Relaxed structures from a DFT study of interstitial C near the interface of nitrided SiO2 on 4H-SiC(11-20)

They can include metastable forms and reference structures, such as a clean host or a free molecule. Learned potentials proposed many of the starting structures, and made any amorphous part.

A periodic cell (C69H4N12O60Si107), relaxed in HSE06:
252
Lattice="10.6618 0 0 0 10.0772 0 0.2082 1.0451 27.3764" pbc="T T T"
N 10.033 6.584 0.109
Si 9.869 4.98 0.482
Si 2.78 0.288 0.62
C 2.819 2.19 0.592
Si 1.015 2.793 0.675
Si 6.196 7.854 0.75
C 6.322 9.724 0.737
Si 8.022 0.447 0.763
Si 6.286 2.9 0.814
N 0.873 4.527 0.834
Si 4.601 5.335 0.801
Si 1.091 8.102 0.76
N 6.219 4.651 0.925
N 4.628 7.08 0.943
C 10.01 7.581 0.877
N 1.149 9.828 0.881
N 7.862 2.184 0.95
C 8.929 4.649 2.118
Si 0.112 0.299 2.209
Si 5.41 0.303 2.242
C 0.052 2.154 2.184
Si 3.614 2.801 2.229
Si 8.91 2.776 2.235
C 3.575 4.693 2.225
Si 1.785 5.292 2.152
Si 7.175 5.319 2.218
C 1.859 7.198 2.207
C 7.175 7.213 2.207
Si 3.651 7.787 2.234
C 3.666 9.697 2.164
C 8.962 9.814 2.226
C 5.371 2.19 2.276
Si 8.888 7.94 2.3
Si 2.738 0.258 3.726
C 2.705 2.159 3.739
Si 0.929 2.796 3.741
C 0.937 4.691 3.735
Si 9.825 5.313 3.699
Si 8.072 0.316 3.787
C 8.057 2.196 3.803
Si 6.276 2.815 3.793
C 6.284 4.705 3.775
Si 4.488 5.318 3.772
C 4.507 7.214 3.795
C 9.834 7.219 3.759
Si 0.961 7.826 3.756
Si 6.282 7.837 3.77
C 0.958 9.715 3.76
C 6.303 9.73 3.766
Si 0.072 0.275 5.298
Si 5.399 0.278 5.296
C 0.058 2.171 5.29
C 5.382 2.172 5.308
Si 3.603 2.787 5.289
Si 8.948 2.807 5.315
C 3.604 4.676 5.296
C 8.946 4.695 5.268
Si 1.828 5.312 5.279
Si 7.169 5.321 5.301
C 1.841 7.206 5.293
C 7.179 7.214 5.296
Si 3.615 7.835 5.31
Si 8.954 7.835 5.305
C 3.621 9.724 5.283
C 8.958 9.724 5.302
Si 2.728 0.274 6.826
Si 8.063 0.277 6.835
C 2.719 2.167 6.83
C 8.053 2.173 6.843
Si 0.946 2.791 6.826
Si 6.275 2.796 6.836
C 0.946 4.68 6.82
C 6.278 4.684 6.833
Si 4.5 5.311 6.83
Si 9.836 5.316 6.814
C 4.508 7.207 6.838
C 9.843 7.208 6.831
Si 0.955 7.83 6.827
Si 6.284 7.834 6.828
C 0.955 9.719 6.837
C 6.285 9.722 6.828
C 5.384 2.168 8.361
C 10.718 2.164 8.362
Si 3.609 2.79 8.369
Si 8.942 2.79 8.375
C 3.611 4.678 8.362
C 8.944 4.678 8.354
Si 1.836 5.309 8.356
Si 7.17 5.313 8.362
C 1.846 7.203 8.354
C 7.178 7.205 8.353
Si 3.62 7.829 8.37
Si 8.953 7.828 8.362
C 3.617 9.719 8.365
C 8.952 9.717 8.368
Si 0.065 10.348 8.377
Si 5.393 10.352 8.358
C 2.716 2.162 9.911
C 8.047 2.163 9.91
Si 0.938 2.781 9.901
Si 6.271 2.791 9.891
C 0.944 4.67 9.889
C 6.279 4.679 9.895
Si 4.505 5.309 9.893
Si 9.831 5.302 9.893
C 4.518 7.205 9.903
C 9.848 7.197 9.887
Si 0.963 7.822 9.888
Si 6.293 7.828 9.885
C 0.954 9.711 9.922
C 6.286 9.716 9.882
Si 2.729 10.344 9.909
Si 8.062 10.347 9.902
C 5.385 2.171 11.416
C 10.708 2.152 11.433
C 3.625 4.681 11.426
C 8.929 4.664 11.434
Si 1.84 5.292 11.418
Si 7.157 5.31 11.43
C 1.859 7.198 11.405
C 7.187 7.206 11.409
Si 3.639 7.822 11.444
Si 8.973 7.824 11.419
C 3.619 9.72 11.45
C 8.947 9.715 11.437
Si 5.405 10.348 11.409
Si 3.597 2.788 11.45
Si 8.925 2.77 11.457
Si 10.723 10.332 11.472
Si 9.851 5.305 12.94
C 9.899 7.191 12.943
C 6.301 9.713 12.943
C 8.023 2.146 13.029
C 2.67 2.164 13.025
Si 0.894 2.74 12.998
Si 6.255 2.79 12.968
C 0.936 4.645 12.959
C 6.271 4.681 13.004
Si 4.486 5.31 12.984
C 4.563 7.192 13.005
Si 1.004 7.809 12.958
Si 6.328 7.817 12.964
Si 8.078 10.319 13.002
Si 2.711 10.357 12.993
C 0.957 9.698 13.068
N 5.227 2.158 14.239
N 2.023 7.123 14.217
N 10.578 2.021 14.307
N 3.495 4.642 14.293
N 7.334 7.154 14.256
N 9.018 9.595 14.336
Si 1.888 5.39 14.389
Si 7.25 5.398 14.447
Si 8.945 7.833 14.419
Si 5.347 10.473 14.355
Si 8.999 2.786 14.518
Si 3.648 2.891 14.45
C 9.005 4.687 14.519
Si 3.594 7.839 14.465
C 3.651 9.705 14.466
Si 10.604 10.348 14.552
H 3.146 10.061 15.371
O 6.329 10.113 15.572
O 0.923 5.175 15.703
O 9.648 7.121 15.727
H 8.422 2.298 15.788
O 6.476 4.944 15.79
Si 9.985 5.513 15.886
O 4.175 7.331 15.892
O 3.151 2.529 15.973
O 0.45 9.919 16.069
O 4.168 4.668 17.107
Si 6.381 9.992 17.15
Si 5.747 5.041 17.208
Si 3.349 3.31 17.395
O 9.536 5.042 17.365
Si 4.628 7.581 17.418
O 5.119 9.106 17.62
O 7.747 9.28 17.561
O 5.833 6.554 17.75
Si 0.536 9.948 17.704
O 6.428 1.387 17.759
O 1.92 3.554 18.075
O 0.434 1.408 18.154
O 6.417 3.981 18.218
O 1.941 9.372 18.258
O 3.421 7.294 18.449
O 4.239 2.485 18.476
O 10.063 9.12 18.521
Si 5.845 2.547 18.687
Si 9.866 4.993 18.942
Si 0.966 2.648 19.015
Si 8.515 9.232 18.972
O 0.415 6.023 19.27
Si 2.725 8.449 19.335
O 10.323 3.515 19.397
O 7.89 7.975 19.767
O 8.609 5.446 19.861
O 8.254 10.54 19.893
O 3.915 9.245 20.071
O 6.32 2.304 20.194
O 1.819 2.191 20.304
O 1.767 7.846 20.492
Si 0.633 6.73 20.712
Si 8.415 6.806 20.736
Si 7.201 1.152 20.914
O 9.878 7.341 21.212
O 6.135 10.104 21.395
Si 4.556 9.738 21.46
O 3.746 1.001 21.812
Si 2.381 1.841 21.762
O 0.996 5.62 21.835
O 7.432 6.534 21.978
O 8.057 1.86 22.085
O 1.197 1.016 22.51
O 2.749 3.153 22.642
O 9.706 3.959 22.617
O 4.356 8.572 22.555
O 7.004 4.118 22.858
Si 8.322 3.168 23.002
Si 10.83 5.048 23.106
Si 6.795 5.692 23.221
O 5.275 6.256 23.497
Si 5.002 7.847 23.837
O 10.084 6.214 23.9
O 6.496 8.389 24.062
Si 1.114 10.87 24.108
Si 2.38 3.417 24.194
O 1.239 4.537 24.19
O 8.563 2.658 24.527
O 2.09 9.668 24.516
O 7.6 5.818 24.62
O 10.255 10.664 24.551
O 1.711 2.101 24.843
O 7.704 10.34 25.012
O 3.637 3.811 25.11
Si 9.043 6.358 25.107
Si 8.949 1.251 25.215
O 8.89 7.966 25.208
O 4.137 8.283 25.153
Si 7.501 8.77 25.244
Si 3.023 9.291 25.778
O 9.448 5.494 26.435
Si 4.091 4.064 26.634
O 3.546 10.627 26.619
O 6.887 8.392 26.677
O 9.159 1.33 26.81
H 0.5 3.453 26.829
O 2.067 8.556 26.839
O 5.635 3.533 26.85
O 4.15 5.688 26.851
H 5.993 1.043 27.224

A periodic cell (C69H4N12O60Si107), relaxed in HSE06:
252
Lattice="10.6618 0 0 0 10.0772 0 0.2082 1.0451 27.3764" pbc="T T T"
Si 2.619 0.154 0.615
C 2.721 2.117 0.587
Si 8.009 0.411 0.734
Si 0.95 2.858 0.667
Si 9.95 5.327 0.738
Si 6.185 7.819 0.724
C 6.297 9.692 0.724
Si 6.254 2.847 0.818
Si 4.585 5.278 0.812
Si 0.929 7.809 0.79
N 0.879 4.613 0.892
N 6.206 4.598 0.927
N 4.625 7.027 0.934
N 0.995 9.578 0.875
N 7.835 2.15 0.955
N 10.016 7.071 0.951
C 3.611 9.646 2.141
Si 0.069 0.218 2.188
Si 5.368 0.256 2.22
C 0.032 2.108 2.155
Si 3.573 2.732 2.224
Si 8.902 2.76 2.212
C 3.578 4.629 2.247
C 8.925 4.646 2.173
Si 1.816 5.258 2.234
Si 7.158 5.271 2.225
C 1.871 7.137 2.245
C 7.201 7.158 2.157
Si 3.64 7.74 2.228
Si 8.978 7.773 2.199
C 8.957 9.682 2.156
C 5.335 2.136 2.273
Si 2.711 0.206 3.722
Si 8.062 0.232 3.742
C 2.683 2.105 3.744
Si 0.908 2.737 3.74
Si 6.292 7.786 3.742
C 6.279 9.678 3.741
C 8.054 2.133 3.776
Si 6.264 2.755 3.784
C 0.927 4.631 3.772
C 6.278 4.65 3.781
Si 4.489 5.263 3.783
Si 9.815 5.271 3.754
C 4.513 7.164 3.783
C 9.824 7.172 3.772
Si 0.951 7.78 3.771
C 0.931 9.672 3.757
Si 0.052 0.228 5.294
Si 5.386 0.228 5.283
C 0.04 2.121 5.29
C 5.371 2.123 5.303
Si 3.59 2.74 5.288
Si 8.93 2.749 5.307
C 3.596 4.63 5.306
C 8.931 4.639 5.295
Si 1.82 5.262 5.302
Si 7.159 5.273 5.306
C 1.836 7.159 5.302
C 7.17 7.167 5.284
Si 3.614 7.786 5.302
Si 8.943 7.79 5.3
C 3.607 9.675 5.274
C 8.937 9.677 5.286
C 2.706 2.123 6.83
C 8.037 2.127 6.84
Si 0.931 2.747 6.827
Si 6.261 2.752 6.833
C 0.934 4.636 6.836
C 6.266 4.641 6.838
Si 4.489 5.268 6.836
Si 9.823 5.271 6.83
C 4.498 7.164 6.837
C 9.831 7.165 6.832
Si 0.944 7.787 6.83
Si 6.273 7.79 6.819
C 0.939 9.676 6.835
C 6.27 9.678 6.819
Si 2.714 10.308 6.821
Si 8.046 10.311 6.824
C 7.166 7.167 8.349
C 5.37 2.129 8.36
C 10.704 2.125 8.364
Si 3.595 2.751 8.369
Si 8.928 2.75 8.374
C 3.598 4.64 8.368
C 8.931 4.639 8.366
Si 1.823 5.27 8.365
Si 7.158 5.275 8.366
C 1.834 7.165 8.359
Si 3.608 7.791 8.368
Si 8.941 7.79 8.359
C 3.602 9.681 8.362
C 8.937 9.679 8.361
Si 5.379 10.313 8.352
Si 10.712 10.309 8.375
C 2.702 2.129 9.913
C 8.033 2.13 9.911
Si 0.923 2.747 9.902
Si 6.257 2.757 9.89
C 0.93 4.637 9.898
C 6.265 4.646 9.899
Si 4.492 5.276 9.897
Si 9.817 5.269 9.901
C 4.505 7.172 9.903
C 9.835 7.164 9.888
Si 0.949 7.789 9.89
Si 6.28 7.795 9.881
C 0.94 9.678 9.923
C 6.271 9.683 9.879
Si 2.715 10.31 9.907
Si 8.048 10.313 9.897
C 5.372 2.143 11.418
C 10.693 2.124 11.435
C 8.915 4.636 11.443
C 3.611 4.652 11.43
Si 1.826 5.264 11.425
Si 7.143 5.282 11.433
C 1.846 7.17 11.408
C 7.173 7.178 11.407
Si 3.625 7.795 11.443
Si 8.959 7.796 11.418
C 3.605 9.692 11.45
C 8.934 9.687 11.436
Si 5.391 10.32 11.408
Si 8.91 2.742 11.459
Si 3.583 2.76 11.453
Si 10.71 10.305 11.472
Si 9.836 5.282 12.949
C 9.886 7.168 12.944
C 6.288 9.69 12.944
C 2.655 2.142 13.031
C 8.009 2.125 13.033
Si 0.88 2.718 12.999
Si 6.24 2.769 12.969
C 0.921 4.622 12.966
C 6.257 4.659 13.008
Si 4.472 5.287 12.987
C 4.549 7.169 13.005
Si 0.991 7.787 12.96
Si 6.315 7.795 12.961
Si 2.699 10.335 12.994
Si 8.064 10.297 13
C 0.944 9.676 13.071
N 5.21 2.141 14.24
N 2.01 7.104 14.221
N 10.562 2.005 14.307
N 3.478 4.625 14.296
N 7.322 7.137 14.254
N 9.005 9.578 14.332
Si 1.871 5.372 14.394
Si 7.236 5.382 14.449
Si 8.931 7.817 14.414
Si 5.339 10.458 14.357
Si 8.984 2.768 14.523
Si 3.632 2.875 14.456
C 8.991 4.671 14.536
Si 3.582 7.821 14.463
C 3.643 9.686 14.468
Si 10.588 10.333 14.552
H 3.135 10.041 15.373
O 6.337 10.129 15.574
O 0.904 5.166 15.711
O 9.636 7.119 15.725
H 8.411 2.275 15.793
O 6.458 4.944 15.795
Si 9.969 5.513 15.902
O 4.168 7.324 15.892
O 3.14 2.534 15.987
O 0.425 9.926 16.076
O 4.149 4.694 17.103
Si 5.729 5.061 17.21
Si 6.37 10.03 17.155
Si 3.323 3.342 17.397
O 9.525 5.098 17.402
Si 4.622 7.6 17.412
O 5.117 9.123 17.6
O 7.746 9.364 17.602
Si 0.521 9.998 17.707
O 6.373 1.424 17.765
O 5.825 6.574 17.752
O 0.414 1.466 18.13
O 1.89 3.607 18.063
O 6.394 4.011 18.232
O 1.929 9.422 18.25
O 3.412 7.337 18.446
O 4.2 2.532 18.5
O 10.057 9.193 18.56
Si 5.806 2.585 18.701
Si 0.937 2.702 19.005
Si 9.854 5.057 18.981
Si 8.512 9.327 19.013
O 0.419 6.066 19.317
Si 2.729 8.507 19.321
O 10.299 3.567 19.412
O 7.895 8.067 19.806
O 8.612 5.537 19.916
O 8.259 10.634 19.945
O 3.923 9.33 20.02
O 6.284 2.354 20.208
O 1.795 2.238 20.286
O 1.792 7.905 20.497
Si 0.654 6.8 20.742
Si 8.438 6.912 20.778
Si 7.18 1.233 20.952
O 9.909 7.438 21.239
Si 4.545 9.81 21.422
O 6.132 10.152 21.408
Si 2.376 1.883 21.734
O 3.772 1.096 21.76
O 1.008 5.715 21.896
O 7.982 1.988 22.139
O 7.484 6.713 22.058
O 1.236 0.994 22.465
O 4.251 8.634 22.489
O 2.705 3.196 22.626
O 9.693 4.051 22.599
O 6.998 4.308 22.866
Si 8.282 3.322 23.014
Si 10.829 5.101 23.138
Si 6.819 5.864 23.281
O 5.289 6.391 23.52
Si 4.881 7.954 23.803
O 10.089 6.236 23.991
O 6.309 8.662 24.031
Si 0.989 10.926 24.056
Si 2.359 3.416 24.19
O 1.216 4.537 24.216
O 10.068 0.961 24.276
O 8.459 2.939 24.585
O 1.762 9.624 24.583
O 7.607 6.019 24.7
O 1.71 2.081 24.814
O 7.482 10.688 25.002
O 3.621 3.784 25.107
O 3.923 8.275 25.073
Si 8.837 1.482 25.177
Si 9.078 6.481 25.211
Si 7.328 9.1 25.171
C 9.02 8.323 25.296
O 9.971 8.955 25.713
Si 2.776 9.197 25.768
Si 4.043 3.994 26.649
O 6.848 8.474 26.589
O 3.357 10.498 26.613
O 9.52 5.925 26.667
O 9.133 1.418 26.757
H 0.428 3.596 26.802
O 1.923 8.344 26.838
O 5.59 3.471 26.864
O 4.11 5.617 26.882
H 5.958 11.086 27.216

A periodic cell (C69H4N12O60Si107, charge -1, net moment 1 μB), relaxed in HSE06:
252
Lattice="10.6618 0 0 0 10.0772 0 0.2082 1.0451 27.3764" pbc="T T T"
N 10.361 6.634 0.315
Si 2.753 0.23 0.621
C 2.825 2.139 0.598
Si 10.006 5.039 0.55
Si 1.027 2.729 0.681
Si 0.929 7.937 0.691
C 6.318 9.708 0.735
Si 8.02 0.436 0.776
Si 6.284 2.889 0.822
N 0.951 4.448 0.849
Si 4.595 5.315 0.806
Si 6.183 7.836 0.757
C 9.798 7.78 0.782
N 6.217 4.638 0.929
N 4.613 7.058 0.938
N 1.144 9.747 0.855
N 7.85 2.181 0.958
C 8.945 4.651 2.113
Si 0.103 0.225 2.161
Si 5.399 0.281 2.239
C 0.047 2.106 2.177
Si 3.61 2.771 2.228
Si 8.915 2.767 2.223
C 3.586 4.663 2.237
Si 1.802 5.266 2.159
Si 7.179 5.314 2.215
C 1.833 7.161 2.186
C 7.133 7.201 2.228
Si 3.61 7.761 2.216
C 3.659 9.667 2.164
C 5.365 2.169 2.281
Si 8.847 7.959 2.255
C 8.928 9.832 2.254
Si 2.719 0.228 3.712
C 2.695 2.133 3.74
Si 0.916 2.765 3.725
C 0.927 4.663 3.737
Si 9.818 5.31 3.693
C 9.798 7.206 3.739
Si 0.931 7.798 3.711
C 0.942 9.686 3.747
Si 8.057 0.317 3.788
C 8.049 2.198 3.805
Si 6.271 2.803 3.791
C 6.282 4.69 3.777
Si 4.486 5.302 3.769
C 4.478 7.196 3.792
Si 6.252 7.821 3.768
C 6.287 9.718 3.773
Si 0.058 0.253 5.277
Si 5.381 0.262 5.289
C 0.047 2.151 5.287
C 5.371 2.158 5.309
Si 3.591 2.769 5.28
Si 8.94 2.797 5.309
C 3.594 4.658 5.297
C 8.94 4.683 5.272
Si 1.815 5.294 5.269
Si 7.162 5.309 5.296
C 1.814 7.187 5.281
C 7.16 7.2 5.297
Si 3.588 7.815 5.297
Si 8.937 7.82 5.281
C 3.604 9.705 5.282
C 8.942 9.711 5.305
Si 8.051 0.263 6.828
C 2.708 2.151 6.83
C 8.041 2.159 6.844
Si 0.934 2.775 6.815
Si 6.264 2.782 6.829
C 0.935 4.664 6.819
C 6.267 4.671 6.834
Si 4.488 5.296 6.821
Si 9.827 5.305 6.806
C 4.491 7.192 6.834
C 9.826 7.197 6.825
Si 0.938 7.815 6.809
Si 6.269 7.82 6.819
C 0.941 9.704 6.832
C 6.271 9.709 6.828
Si 2.713 10.335 6.815
Si 1.824 5.296 8.345
C 1.832 7.191 8.348
Si 8.94 7.817 8.35
Si 5.38 10.34 8.35
C 5.372 2.156 8.362
C 10.706 2.151 8.361
Si 3.597 2.777 8.361
Si 8.932 2.778 8.367
C 3.6 4.666 8.361
C 8.934 4.667 8.354
Si 7.16 5.302 8.354
C 7.165 7.194 8.352
Si 3.606 7.817 8.359
C 3.604 9.707 8.363
C 8.939 9.705 8.368
Si 10.714 10.334 8.365
C 2.705 2.151 9.911
C 8.036 2.153 9.91
Si 0.927 2.77 9.893
Si 6.261 2.781 9.884
C 0.934 4.66 9.887
C 6.269 4.669 9.893
Si 4.495 5.298 9.884
Si 9.82 5.292 9.885
C 4.507 7.195 9.9
C 9.837 7.187 9.883
Si 0.952 7.811 9.877
Si 6.282 7.818 9.877
C 0.943 9.701 9.919
C 6.274 9.706 9.881
Si 2.718 10.333 9.9
Si 8.051 10.336 9.895
C 10.698 2.143 11.431
C 5.376 2.163 11.416
Si 3.588 2.78 11.444
C 3.616 4.672 11.423
C 8.92 4.656 11.433
Si 1.831 5.283 11.41
Si 7.148 5.302 11.422
C 1.849 7.19 11.401
C 7.178 7.198 11.405
Si 3.629 7.814 11.435
Si 8.964 7.815 11.41
C 3.609 9.711 11.447
C 8.938 9.707 11.436
Si 5.395 10.339 11.402
Si 8.915 2.761 11.45
Si 10.714 10.324 11.464
Si 9.843 5.298 12.934
C 9.891 7.184 12.939
C 6.294 9.707 12.94
C 8.015 2.14 13.028
C 2.661 2.158 13.025
Si 0.886 2.734 12.991
Si 6.246 2.784 12.962
C 0.928 4.638 12.956
C 6.263 4.675 13
Si 4.478 5.303 12.977
C 4.555 7.186 13.001
Si 0.997 7.803 12.95
Si 6.321 7.811 12.956
Si 8.071 10.312 12.997
Si 2.704 10.351 12.987
C 0.949 9.691 13.066
N 5.219 2.154 14.238
N 2.016 7.118 14.214
N 10.57 2.017 14.305
N 3.488 4.638 14.291
N 7.328 7.151 14.252
N 9.012 9.59 14.335
Si 5.342 10.47 14.35
Si 3.64 2.887 14.446
Si 1.881 5.385 14.381
Si 7.244 5.395 14.437
Si 8.939 7.828 14.411
Si 8.991 2.78 14.513
C 8.999 4.682 14.52
Si 3.587 7.835 14.456
C 3.646 9.7 14.463
Si 10.598 10.344 14.548
H 3.139 10.055 15.368
O 6.331 10.122 15.568
O 0.919 5.172 15.699
O 9.642 7.12 15.723
H 8.418 2.294 15.786
O 6.466 4.949 15.782
Si 9.982 5.512 15.884
O 4.168 7.334 15.889
O 3.149 2.533 15.976
O 0.447 9.927 16.07
O 4.162 4.681 17.107
Si 6.385 10.006 17.146
Si 5.741 5.054 17.2
Si 3.348 3.318 17.394
O 9.55 5.058 17.375
Si 4.627 7.595 17.41
O 5.122 9.119 17.608
O 7.75 9.299 17.568
O 5.831 6.567 17.742
Si 0.539 9.968 17.704
O 6.428 1.401 17.755
O 1.923 3.563 18.08
O 0.43 1.428 18.152
O 6.418 3.998 18.207
O 1.949 9.402 18.258
O 3.423 7.319 18.447
O 4.244 2.499 18.475
O 10.068 9.138 18.523
Si 5.85 2.565 18.682
Si 0.969 2.66 19.025
Si 9.885 5.018 18.952
Si 8.52 9.257 18.979
O 0.44 6.04 19.284
Si 2.743 8.483 19.335
O 10.332 3.535 19.407
O 7.898 8.004 19.779
O 8.628 5.481 19.864
O 8.265 10.573 19.89
O 3.941 9.274 20.062
O 6.336 2.34 20.186
O 1.821 2.192 20.307
O 1.784 7.882 20.491
Si 0.656 6.762 20.721
Si 8.436 6.837 20.748
Si 7.222 1.197 20.917
O 9.9 7.382 21.204
O 6.15 10.155 21.395
Si 4.577 9.762 21.461
O 3.74 1.007 21.817
Si 2.372 1.845 21.776
O 1.022 5.672 21.857
O 7.471 6.563 21.995
O 8.09 1.921 22.066
O 1.184 1.022 22.512
O 4.41 8.575 22.532
O 2.741 3.16 22.646
O 9.732 4.029 22.635
O 7.039 4.159 22.888
Si 8.36 3.212 23.015
Si 0.199 5.108 23.14
Si 6.849 5.733 23.262
O 5.328 6.288 23.524
Si 5.055 7.884 23.841
O 10.14 6.283 23.942
O 6.552 8.429 24.05
Si 1.11 10.874 24.119
Si 2.386 3.426 24.207
O 1.278 4.58 24.202
O 8.607 2.676 24.52
O 2.125 9.7 24.498
O 7.675 5.868 24.643
O 10.252 10.659 24.559
O 1.676 2.127 24.837
O 3.654 3.783 25.114
O 4.181 8.331 25.131
O 7.698 10.388 25.055
Si 8.966 1.276 25.243
Si 9.102 6.442 25.159
O 8.927 8.044 25.241
Si 7.517 8.812 25.276
Si 3.054 9.322 25.776
O 9.502 5.629 26.504
O 3.583 10.658 26.597
Si 4.09 4.027 26.654
O 6.858 8.377 26.668
O 9.171 1.416 26.82
H 0.512 3.42 26.825
O 2.13 8.569 26.817
O 5.641 3.514 26.854
O 4.146 5.654 26.86
H 5.981 11.105 27.228
